Calculated properties

Q: What does r2SCAN with HSE06 band edges give for Ce on In's site in InAlP2 (space group P-4m2) (remark: not checked against measurements)?
A: The zero phonon line (electron capture at charge +1) is 1.91 eV, the relaxation energy (electron capture at charge +1) is 0.23 eV, the mean phonon energy (electron capture at charge +1) is 28 meV, the classical barrier to nonradiative capture (electron capture at charge +1) is 3.02 eV and the emission width at 300 K (electron capture at charge +1) is 0.27 eV.

Task: estimate the DFT-HSE06 result for substitutional B on the As site in ordered In0.25Al0.75As (space group P-43m, #215) (ordered alloy) (remark: not converged with the cell's size).
Answer: zero phonon line (electron capture at charge -1) 1.44 eV, relaxation energy (electron capture at charge -1) 0.25 eV, mean phonon energy (electron capture at charge -1) 39 meV, lower bound on the Huang Rhys factor (electron capture at charge -1) 6.5, classical barrier to nonradiative capture (electron capture at charge -1) 1.41 eV and emission peak if radiative (electron capture at charge -1) 1.19 eV